Simulation summary

(101)-oriented α-cristobalite SiO2 with a single-silanol surface concentration of 4.9 × 10¹⁴ cm⁻², N atom (in C8H21HfN2O2; bonded to 2 C and Hf; one of 2 alike) of the adsorbed product of the step O-Hf(NEtMe)3* + glycol → O-Hf(NEtMe)2(OCH2CH2OH)* + HNEtMe (earlier: Hf(NEtMe)4 binds at O-H and loses NEtMe as HNEtMe), adsorption density 0.61 nm⁻² by PBEsol ΔSCF on r²SCAN+rVV10 geometries (remark: its lab check passed, but had no case like this; the product may have lower forms) => N 1s binding energy (referenced to the vacuum level of the adsorbate-free surface, calibrated to one measured line) 403.19 eV
β-Si3N4(0001) with 6.0 NH2 and 6.0 NH per nm², surface N atom (bonded to 2 Si, and to Hf of the adsorbate; 1.4 Å below the adsorbate-free surface's top heavy atom) beside the adsorbed product of the step N-HfCl(NH2)2* + NH3 → N-Hf(NH2)3* + HCl (earlier: HfCl4 binds at N-H and loses Cl as HCl, then NH3 replaces the grafted group's Cl with NH2, releasing HCl (twice)), coverage 0.67 per nm² by r²SCAN ΔSCF on r²SCAN+rVV10 geometries (remark: its lab check passed, but had no case like this; the product may have lower forms) => N 1s binding energy (referenced to the vacuum level of the adsorbate-free surface, calibrated to one measured line) 399.74 eV, N 1s CLS relative to the substrate component -0.68 eV, N 1s initial-state shift vs. the substrate line -0.55 eV, final-state (screening) contribution to the N 1s binding energy shift from the substrate line -0.13 eV